Computed values

GaCuBe2S4 (space group I-42m) / r2SCAN meta-GGA / unit-cell parameter a 5.079 Å / c-axis length 10.20 Å
V2TiSe6, Bi_V in a sheet, 1 out of 6 / DFT (PBEsol) / unit-cell parameter a 3.438 Å / lattice constant b 17.86 Å / vertical height h between the lowest and highest atoms 3.291 Å / average nearest-neighbor distance at the 6-coordinate dopant site 2.765 Å / areal strain based on area per atom 6.314 %
SnCdK2 (space group Cmcm), Sb_Cd, 1 out of 8 / r2SCAN meta-GGA / unit-cell parameter a 10.83 Å / lattice constant b 8.565 Å / c-axis length 6.496 Å / average nearest-neighbor distance at the 2-coordinate dopant site 3.048 Å / volumetric strain based on volume per atom -0.612 %
SnGe5C2 (space group Cm), B_C (next to 4 Ge), 1 out of 8 / r2SCAN meta-GGA / unit-cell parameter a 12.12 Å / lattice constant b 3.656 Å / c-axis length 6.577 Å / average nearest-neighbor distance at the 4-coordinate dopant site 2.126 Å / volumetric strain based on volume per atom 0.408 %
MnPbNa2Cl6 (space group R3), Cr_Mn, 1 out of 4 / r2SCAN meta-GGA / unit-cell parameter a 6.907 Å / c-axis length 18.65 Å / average nearest-neighbor distance at the 6-coordinate dopant site 2.508 Å / volumetric strain based on volume per atom -0.246 %
ScCoNiGe2 (space group I-4m2) / r2SCAN meta-GGA / unit-cell parameter a 3.885 Å / c-axis length 9.843 Å
alpha-diniobium carbide (space group Pnma), Ge_C, 1 out of 8 / r2SCAN meta-GGA / unit-cell parameter a 11.15 Å / lattice constant b 3.149 Å / c-axis length 5.014 Å / average nearest-neighbor distance at the 6-coordinate dopant site 2.424 Å / volumetric strain based on volume per atom 4.267 %
TiZr4HfN6 (space group P3m1) / r2SCAN meta-GGA / unit-cell parameter a 3.202 Å / c-axis length 15.64 Å
SnAu2BaS4 (space group I222) / HSE06 hybrid DFT / unit-cell parameter a 6.548 Å / lattice constant b 8.113 Å / c-axis length 8.202 Å / D_calc 5.932 g cm⁻³ / average distance from each atom to its closest neighbor 2.454 Å / mean bond length at the S site for 2-fold coordination 2.372 Å [lab value: SnAu2BaS4 (orthorhombic, C2221): density = 6.34 g/cm³ (calculated from lattice parameters)]
Ga2In3P2As3 (space group Cm) / r2SCAN meta-GGA / unit-cell parameter a 13.71 Å / lattice constant b 4.122 Å / c-axis length 10.13 Å
LiBi (space group P4/mmm), Sn substituting for Bi, 1 in 16 / r2SCAN meta-GGA (remark: doubtful: the k-mesh, or the interpolation on it, may be too coarse) / unit-cell parameter a 3.339 Å / c-axis length 4.210 Å
V2CrS6 (space group C2/m) / r²SCAN+D3(BJ) / unit-cell parameter a 15.03 Å / lattice constant b 3.257 Å / c-axis length 6.977 Å / D_calc 3.545 g cm⁻³ / average distance from each atom to its closest neighbor 2.348 Å / lattice parameter β (conventional cell) 108.2 °
CrSrBaO4 (space group P2_1/m) / HSE06 hybrid DFT / unit-cell parameter a 5.908 Å / lattice constant b 5.932 Å / c-axis length 7.209 Å / D_calc 4.730 g cm⁻³ / average distance from each atom to its closest neighbor 1.990 Å / lattice parameter β (conventional cell) 108.7 °
HfNbCSn, (10-10) thin film, ~8 Å thick / DFT (PBEsol) / unit-cell parameter a 3.234 Å / lattice constant b 14.24 Å / average distance from each atom to its closest neighbor 2.358 Å / vertical height h between the lowest and highest atoms 7.451 Å
Sr7Ca3 (space group C2/m) / r2SCAN meta-GGA / unit-cell parameter a 21.44 Å / lattice constant b 5.899 Å / c-axis length 8.437 Å / lattice parameter β (conventional cell) 101.1 °
Al2In5P5Sb2 (space group R3m), As_P (site 3 of 5), 20% As-doped / r2SCAN meta-GGA / unit-cell parameter a 4.241 Å / c-axis length 73.02 Å / average nearest-neighbor distance at the 4-coordinate dopant site 2.625 Å / volumetric strain based on volume per atom 1.485 %
copper selenophosphate (space group Pmn2_1), Co_Cu (site 2 of 2), 1 out of 12 / r2SCAN meta-GGA / unit-cell parameter a 7.663 Å / lattice constant b 6.654 Å / c-axis length 6.399 Å / average nearest-neighbor distance at the 4-coordinate dopant site 2.375 Å / volumetric strain based on volume per atom -0.035 %
Te2As2S, sheet / DFT (PBEsol) / unit-cell parameter a 5.662 Å / lattice constant b 6.867 Å / vertical height h between the lowest and highest atoms 5.665 Å
Ga2Ni5Pt (space group I4/mmm) / DFT (PBEsol) / unit-cell parameter a 5.098 Å / c-axis length 7.225 Å
MgLa2Zn4Si3 (space group C222), Al substituting for Zn (site 1 of 3), 1 in 12 / r2SCAN meta-GGA / unit-cell parameter a 5.981 Å / lattice constant b 5.996 Å / c-axis length 10.75 Å / average nearest-neighbor distance at the 4-coordinate dopant site 2.552 Å / volumetric strain based on volume per atom 0.329 %
SnGeSeTe (space group R3m) / r2SCAN meta-GGA / unit-cell parameter a 4.206 Å / c-axis length 22.06 Å / D_calc 5.866 g cm⁻³ / average distance from each atom to its closest neighbor 2.828 Å / shortest nearest-neighbor distance 2.824 Å
Ni5Cr (space group P-62m) / r2SCAN meta-GGA / unit-cell parameter a 4.306 Å / c-axis length 4.073 Å
WV15 (space group Cmmm) / r2SCAN meta-GGA / unit-cell parameter a 5.979 Å / lattice constant b 8.494 Å / c-axis length 8.458 Å
TiHfGe2O8 (space group Cm) / HSE06 hybrid DFT / unit-cell parameter a 10.47 Å / lattice constant b 3.764 Å / c-axis length 7.513 Å